First-principles data

Q: What does r²SCAN+rVV10 give for Ag₉Cu₉Al₁₆In₂ (Cm) (dopant pair: middle) (remark: doubtful: it includes the strain energy of another functional's geometry)?
A: The defect–defect interaction energy (negative if attractive) is -0.128 eV.

Q: What does PET-OMAD-S+D3(BJ) (machine-learned potential) give for Ag4Bi2Sb2TeSe7 (P1) (close pair)?
A: The defect–defect interaction energy (negative if attractive) is 0.061 eV.

Task: estimate the rVV10 result for W₄SiSe₇ (Cm) (far configuration) (remark: doubtful).
Answer: defect–defect interaction energy (negative if attractive) -0.080 eV

Task: estimate the MACE-MPA-0 (machine-learned potential) result for Ba₃Mn₃Zn₃Se₈S (C2/m) (near configuration) (remark: not the ground state).
Answer: defect–defect interaction energy (negative if attractive) 0.011 eV

Q: What does rVV10 give for Co₂S₂₅ (P1) (far configuration) (remark: doubtful: the cell, or its vacuum, may be too small for this result)?
A: The defect–defect interaction energy (negative if attractive) is -1.008 eV.

Task: estimate the HSE result for Re₃Cl₈F (P1) (near configuration) (remark: doubtful: it includes the strain energy of another functional's geometry).
Answer: defect–defect interaction energy (negative if attractive) -0.362 eV

Q: What does r²SCAN+D3(BJ) give for Ti₈AlS₉ (R3m) (far configuration) (remark: doubtful: the cell, or its vacuum, may be too small for this result)?
A: The defect–defect interaction energy (negative if attractive) is -0.018 eV.

Task: estimate the GGA-PBEsol result for HfMo11Ge4 (Cc) (far pair) (remark: doubtful).
Answer: defect–defect interaction energy (negative if attractive) 0.076 eV

Task: estimate the HSE result for Y₂Sc₂CdIn₁₁ (I4mm) (dopant pair: middle) (remark: doubtful: it includes the strain energy of another functional's geometry).
Answer: defect–defect interaction energy (negative if attractive) -0.154 eV

Q: What does GGA-PBEsol give for Cd4P7Te (P1) (far pair)?
A: The defect–defect interaction energy (negative if attractive) is -0.429 eV.

Task: estimate the LDA result for Nb₂Sn₄S₆Se₅Cl (Cm) (near configuration) (remark: doubtful: it includes the strain energy of another functional's geometry).
Answer: defect–defect interaction energy (negative if attractive) -0.344 eV

Q: What does LDA give for Mg₅SbZn₃S₉ (P1) (dopant pair: middle) (remark: doubtful: it includes the strain energy of another functional's geometry)?
A: The defect–defect interaction energy (negative if attractive) is -0.272 eV.

Q: What does GGA-PBEsol give for Ni₅SbGe₂S₈ (I-4m2) (far configuration) (remark: doubtful)?
A: The defect–defect interaction energy (negative if attractive) is -0.124 eV.

Task: estimate the LDA result for InSn5O3F3Br3 (P1) (middle pair) (remark: doubtful: it includes the strain energy of another functional's geometry).
Answer: defect–defect interaction energy (negative if attractive) -0.405 eV

Q: What does PET-OMat-S+D3(BJ) (machine-learned potential) give for Ga₈BiSe₇ (Aem2) (far configuration) (remark: doubtful: the cell, or its vacuum, may be too small for this result)?
A: The defect–defect interaction energy (negative if attractive) is -0.032 eV.

Task: estimate the OFR2 result for Si₃₅C₃₃O₂ (P3) (far configuration) (remark: doubtful: it includes the strain energy of another functional's geometry).
Answer: defect–defect interaction energy (negative if attractive) 0.602 eV

Task: estimate the r²SCAN+SOC result for a sheet of Zr6PS9Te2 (close pair) (remark: doubtful: it includes the strain energy of another functional's geometry).
Answer: defect–defect interaction energy (negative if attractive) -0.701 eV

Task: estimate the HSE result for Sr₃Ca₅LuAs₆ (P31m) (dopant pair: middle) (remark: doubtful: it includes the strain energy of another functional's geometry).
Answer: defect–defect interaction energy (negative if attractive) 0.070 eV

Q: What does AM05 give for Mg₈O₂AsS₅ (P1) (near configuration) (remark: doubtful: it includes the strain energy of another functional's geometry)?
A: The defect–defect interaction energy (negative if attractive) is -1.509 eV.

Task: estimate the HSE result for Fe₄MnSi₇ (C2/m) (far configuration) (remark: doubtful: it includes the strain energy of another functional's geometry).
Answer: defect–defect interaction energy (negative if attractive) 0.464 eV

Task: estimate the HSE result for Ba₆Au₃Cu₉Zn₂As₁₀ (P2) (far configuration) (remark: doubtful: it includes the strain energy of another functional's geometry).
Answer: defect–defect interaction energy (negative if attractive) 0.439 eV

Q: What does HSE give for Sr6Cd4GeP7 (Cm) (far pair) (remark: doubtful: it includes the strain energy of another functional's geometry)?
A: The defect–defect interaction energy (negative if attractive) is 0.651 eV.

Q: What does optPBE-vdW give for La₂Ti₁₃Se₁₂ (P1) (dopant pair: middle) (remark: doubtful: it includes the strain energy of another functional's geometry)?
A: The defect–defect interaction energy (negative if attractive) is -1.268 eV.

Task: estimate the PET-MAD-S 1.6 (machine-learned potential) result for In₂Ga₅GeP₂As₆ (P1) (near configuration).
Answer: defect–defect interaction energy (negative if attractive) 0.157 eV

Q: What does r²SCAN+rVV10 give for Hg₃Zn₅FeSe₉ (P31m) (dopant pair: middle) (remark: doubtful)?
A: The defect–defect interaction energy (negative if attractive) is 0.102 eV.

Task: estimate the HSE result for La8SiSb5Bi2 (Ibam) (close pair) (remark: doubtful: it includes the strain energy of another functional's geometry).
Answer: defect–defect interaction energy (negative if attractive) 0.009 eV

Q: What does CHGNet 0.3.0 (machine-learned potential) give for Ag₁₀Au₂AlSn₃ (P4mm) (dopant pair: middle)?
A: The defect–defect interaction energy (negative if attractive) is 0.154 eV.

Q: What does WC give for Cu₄Zn₂Sn₂TeS₅Se₂ (P1) (dopant pair: middle) (remark: doubtful: it includes the strain energy of another functional's geometry)?
A: The defect–defect interaction energy (negative if attractive) is 0.035 eV.

Task: estimate the r²SCAN result for Ta₅CdS₁₂ (P-62m) (near configuration) (remark: doubtful: it includes the strain energy of another functional's geometry).
Answer: defect–defect interaction energy (negative if attractive) 0.788 eV

Q: What does MACE-MPA-0 (machine-learned potential) give for Mg19Sn2In3 (P1) (far pair)?
A: The defect–defect interaction energy (negative if attractive) is -0.042 eV.

Task: estimate the GGA-PBEsol result for CdIn₇P₄As₃Sb (P1) (dopant pair: middle) (remark: doubtful: the cells may differ in a second way, such as a distortion that only some of them made, so their differences needn't come from the stated change).
Answer: defect–defect interaction energy (negative if attractive) 0.068 eV

Task: estimate the HSE result for Ca₂Mg₂₅Sc₁₈Ru₉ (Cmmm) (dopant pair: middle) (remark: doubtful: it includes the strain energy of another functional's geometry).
Answer: defect–defect interaction energy (negative if attractive) -0.142 eV